First-principles data

[r2SCAN+rVV10] C9H7BrN2O4 (P21): electron density of states mass = 13 m_e, effective density of conduction states at 300 K = 1.1e+21 per cm³, distance to the next conduction band = 0.00 eV, hole mass = 4.2 m_e, hole density of states mass = 4.3 m_e, effective density of valence states at 300 K = 2.2e+20 per cm³
[r²SCAN] potassium rhodium vanadium sulfide (KRhVS3) (P21/m): electron density of states mass = 7.3 m_e, effective density of conduction states at 300 K = 4.9e+20 per cm³, distance to the next conduction band of its spin = 0.00 eV, hole mass = 2.4 m_e, hole density of states mass = 2.9 m_e, effective density of valence states at 300 K = 1.2e+20 per cm³
[r²SCAN] LiRhS2O8 (C2/m): electron density of states mass = 5.1 m_e, effective density of conduction states at 300 K = 2.9e+20 per cm³, distance to the next conduction band = 0.59 eV, hole mass = 4.6 m_e, hole density of states mass = 19 m_e, effective density of valence states at 300 K = 2e+21 per cm³
[r²SCAN] lithium calcium tantalum oxide (Li2CaTa2O7) (Cmcm): electron density of states mass = 1.4 m_e, effective density of conduction states at 300 K = 4.3e+19 per cm³, distance to the next conduction band = 0.06 eV, hole mass = 4.8 m_e, hole density of states mass = 7.4 m_e, effective density of valence states at 300 K = 5.1e+20 per cm³
[r²SCAN] silver tin fluoride (Ag2SnF6) (P21/c): electron density of states mass = 0.54 m_e, effective density of conduction states at 300 K = 1e+19 per cm³, distance to the next conduction band = 2.05 eV, hole mass = 8.4 m_e, hole density of states mass = 8.0 m_e, effective density of valence states at 300 K = 5.7e+20 per cm³
[r²SCAN] Cd2AgIO6 (R3): electron density of states mass = 0.24 m_e, effective density of conduction states at 300 K = 3e+18 per cm³, distance to the next conduction band = 4.08 eV, hole mass = 4.3 m_e, hole density of states mass = 5.9 m_e, effective density of valence states at 300 K = 3.6e+20 per cm³
[r²SCAN] potassium protactinium titanium oxide (KPaTiO5) (C2/c): electron density of states mass = 30 m_e, effective density of conduction states at 300 K = 4.1e+21 per cm³, distance to the next conduction band = 0.00 eV, hole mass = 2.8 m_e, hole density of states mass = 4.0 m_e, effective density of valence states at 300 K = 2e+20 per cm³
[r2SCAN+rVV10] cesium lithium magnesium chloride (Cs3LiMg2Cl8) (P-3m1): electron density of states mass = 0.44 m_e, effective density of conduction states at 300 K = 7.2e+18 per cm³, distance to the next conduction band = 1.14 eV, hole mass = 15 m_e, hole density of states mass = 18 m_e, effective density of valence states at 300 K = 2e+21 per cm³
[r2SCAN+U] lead vanadium oxide (PbV6O11) (Cc): electron density of states mass = 6.8 m_e, effective density of conduction states at 300 K = 4.4e+20 per cm³, distance to the next conduction band of its spin = 0.00 eV, distance to the conduction bottom of the other spin = 0.73 eV, hole mass = 9.1 m_e, hole density of states mass = 8.8 m_e
[r2SCAN+rVV10] rubidium sodium cerium selenide (Rb2Na2CeSe4) (C2/m): electron density of states mass = 33 m_e, effective density of conduction states at 300 K = 4.7e+21 per cm³, distance to the next conduction band = 0.01 eV, hole mass = 3.4 m_e, hole density of states mass = 5.5 m_e, effective density of valence states at 300 K = 3.3e+20 per cm³
[r²SCAN] CdSeO4·H2O (P21/c): electron density of states mass = 0.44 m_e, effective density of conduction states at 300 K = 7.2e+18 per cm³, distance to the next conduction band = 2.06 eV, hole mass = 3.3 m_e, hole density of states mass = 3.4 m_e, effective density of valence states at 300 K = 1.5e+20 per cm³
[r²SCAN] CsH2AsO3S (Cm): electron density of states mass = 0.59 m_e, effective density of conduction states at 300 K = 1.1e+19 per cm³, distance to the next conduction band = 1.95 eV, hole mass = 8.1 m_e, hole density of states mass = 9.8 m_e, effective density of valence states at 300 K = 7.7e+20 per cm³
[r²SCAN] HgAsF6Cl (C2): electron density of states mass = 0.67 m_e, effective density of conduction states at 300 K = 1.4e+19 per cm³, distance to the next conduction band = 3.38 eV, hole mass = 5.8 m_e, hole density of states mass = 15 m_e, effective density of valence states at 300 K = 1.5e+21 per cm³
[r2SCAN+rVV10] C17H10Br2F2N6 (P21/m): electron density of states mass = 8.9 m_e, effective density of conduction states at 300 K = 6.6e+20 per cm³, distance to the next conduction band = 0.00 eV, hole mass = 1.8 m_e, hole density of states mass = 2.8 m_e, effective density of valence states at 300 K = 1.2e+20 per cm³
[r2SCAN+rVV10] rubidium cerium yttrium sulfide (Rb3CeY2S6) (C2/m): electron density of states mass = 1.0 m_e, effective density of conduction states at 300 K = 2.6e+19 per cm³, distance to the next conduction band of its spin = 0.16 eV, distance to the conduction bottom of the other spin = 0.06 eV, hole density of states mass = 20 m_e, effective density of valence states at 300 K = 2.3e+21 per cm³
[r2SCAN+rVV10] NpI2Br2 (P2/m): electron density of states mass = 16 m_e, effective density of conduction states at 300 K = 1.7e+21 per cm³, distance to the next conduction band of its spin = 0.00 eV, hole mass = 1.7 m_e, hole density of states mass = 4.3 m_e, effective density of valence states at 300 K = 2.2e+20 per cm³